First-principles data

Q: What does PBE0-D3(BJ) give for the gas-phase reaction Zn(acac)2(NMe3) → Zn(acac)2 + NMe3 (acac: acetylacetonato)?
A: The length of the Zn-N bond to the dissociating ligand before dissociation is 2.146 Å, the total WMBO to the leaving ligand is 0.15, the relaxed force constant of the cleaved bond, before cleavage is 75 N/m, the atoms-in-molecules (AIM) charge on the leaving ligand in the reactant is 0.11 e and the vertical electronic dissociation energy (unrelaxed fragments) is 123 kJ/mol.

Q: What does PBEsol (partly with r²SCAN force constants) + T-matrix and Boltzmann transport give for a Sn-for-Hf substitution in baddeleyite-type HfO₂ (charge -2, defect conc. 1E20 cm-3, w/o free-carrier scattering) (remark: the same calculation in r2SCAN missed its lab check on dopants that give free carriers; the defect's scattering is probably a little low; the host's anharmonic force constants fit less well than usual)?
A: The mean phonon-defect scattering rate τ⁻¹ at a frequency of 1.5 THz is 5.4 ns⁻¹, the mean phonon-defect scattering rate τ⁻¹ at a frequency of 2 THz is 18 ns⁻¹, the mean phonon-defect scattering rate τ⁻¹ at a frequency of 3 THz is 46 ns⁻¹, the mean phonon-defect scattering rate τ⁻¹ at a frequency of 4 THz is 57 ns⁻¹, the mean phonon-defect scattering rate τ⁻¹ at a frequency of 6 THz is 78 ns⁻¹ and the mean phonon-defect scattering rate τ⁻¹ at a frequency of 8 THz is 120 ns⁻¹.